* BaTiO3 in the perovskite structure with 4 La and 4 Sc substituting for Ba and Ti, respectively, per 8 f.u., one quasi-random supercell, σ = 0, SG Cc, pseudocubic setting a ≤ b ≤ c, one domain, 0 K, clamped (constant strain): DFT-PBEsol (remark: the same calculation in r2SCAN+rVV10 missed its lab check; the cell is polar, so this may be a frozen ferroelectric's response) mean static permittivity 53.3, static permittivity along a 54.4, static permittivity along b 54.4, static permittivity along c 51.1
* homogeneous gas-phase protolytic reaction between WH3Cl3 and H2 producing WH4Cl2 and HCl: PW6B95-D3(BJ)//ωB97X-D3(BJ) (remark: the same calculation in ωB97M-V missed its lab check on activation energies; a lower saddle may exist) activation enthalpy at 298 K (from separated reactants, singlet path) 126.5 kJ/mol
* 4H-SiC in P63mc, B on Si's site next to Mg on Si's site, 4H polytype, charge -1, spin 1, on the quasi-cubic site of Si and the quasi-cubic site of Si, about C1 symmetry, nucleus: Si with 4 C at 1.87 to 1.91 Å, 1.89 Å from the atom with the most spin: PBEsol on HSE06 geometries (remark: the ground state is unsure) net spin on the atom (in its Voronoi cell) 0.015 electrons
* amorphous In-Ga-Zn oxide (In:Ga:Zn = 1:2:1), Zn atom (bonded to 4 O; 3.66 Å from the defect) at interstitial H (charge +1; as a hydroxyl; nearest metals Ga at 2.5 Å, Zn at 2.5 Å, Zn at 2.6 Å, In at 2.8 Å and Ga at 3.0 Å): DFT-r2SCAN (remark: such values missed their lab check; a learned potential made the glass) quadrupole coupling C_Q of ⁶⁷Zn 11.8 MHz, field-gradient asymmetry η 0.56
* otherwise H-terminated Si(110), band of the bend of SiH bonded to three Si (8 modes per cell) beside the reacting site before the step SnCl4(g) → SnCl3* + Cl* (at two bonded surface atoms (bare Si and bare Si)), computational cell 1.3 nm² in area: DFT-PBEsol harmonic wavenumber (intensity-weighted mean) 589 cm-1
* non-polar orthorhombic (Pbcn) Hf0.5Zr0.5O2 with Ba on 6.25% of the cation sites and Nb on 12.5% of the cation sites, stress-free, one quasi-random Hf13Zr13Nb4Ba2O64 cell: DFT-r2SCAN (remark: not checked against measurements) energy relative to the polar Pca21 phase -20.4 meV per formula unit
* TMS-functionalized α-cristobalite SiO2(101) with 2.4 O-TMS and 2.4 OH per nm², Al atom (bonded to H and 2 C, and to O of the surface) of intact adsorbed AlHMe2, at a coverage of 0.61/nm²: PBEsol ΔSCF on r2SCAN+rVV10 geometries (remark: not checked against measurements; one of several forms of this termination) core-level Al 2p3/2 binding-energy shift (relative to Al bonded to H and 2 C in gaseous AlHMe2) -2.35 eV
* unpassivated MgO(100) surface, etch step PF3(g) → F (on 2 Mg) + PF2 (on 2 Mg and 1 O), with the surface's Mg-O parted (PF3 breaking its P-F bond), simulation box with 1.41 nm² in-plane area: r2SCAN+rVV10 (remark: the saddle covers only a later part of the step; the saddle may be that of another motion; charges from the smooth valence density) Bader charge of the reacting Mg atom at the transition state 1.69 e, Bader charge of the reacting O atom at the transition state -1.61 e, Bader charge of the reacting P atom at the transition state 2.32 e, Bader charge of the reacting F atom at the transition state -0.90 e
* diamond-cubic Ge in Fd-3m, C on Ge's site next to S on Ge's site, net spin 1 μB at charge +1 and 0 μB at charge 0: DFT-HSE06 mass-weighted displacement ΔQ between the charge states (+1/0) 1.40 amu^½ Å, largest displacement of an atom between the charge states (+1/0) 0.06 Å
* amorphous In-Ga oxide (In:Ga = 1:2), O atom (bonded to 1 In and 2 Ga; 3.67 Å from the defect) at an O vacancy (charge +2; the missing O was bonded to 2 In and 1 Ga; nearest metals In at 2.1 Å, Ga at 2.2 Å, In at 2.5 Å, In at 2.9 Å and In at 3.1 Å): DFT-r2SCAN (remark: such values missed their lab check; a learned potential made the glass; includes a lasting rearrangement of the glass) quadrupole coupling C_Q of ¹⁷O 7.28 MHz, field-gradient asymmetry η 0.23
* β-Si3N4, Si on the N site paired with Si on the N site, charge -1, spin 1/2, on the N site with 3 Si at a mean 1.73 Å and the N site with 3 Si at a mean 1.73 Å, about C1 symmetry, nucleus: Si with 4 Si at 2.17 to 2.25 Å, part of the defect, 3.31 Å from the atom with the most spin: DD-PBE0 on HSE06 geometries (remark: this charge is never the stable one; the isotropic part lacks core polarization) isotropic ²⁹Si hyperfine coupling a 3.54 MHz, axial ²⁹Si hyperfine coupling b (A∥ = a + 2b) -0.34 MHz
* amorphous 1:3:2 indium-gallium-zinc oxide, O atom (bonded to 2 Ga and 1 Zn; 3.16 Å from the defect) at an O vacancy (charge +2; the missing O was bonded to 2 Ga and 1 Zn; nearest metals Ga at 1.9 Å, Zn at 2.6 Å, Ga at 2.6 Å, Ga at 3.3 Å and Zn at 3.4 Å): LAK on r2SCAN geometries (remark: such values missed their lab check; a learned potential made the glass) quadrupole coupling C_Q of ¹⁷O -4.17 MHz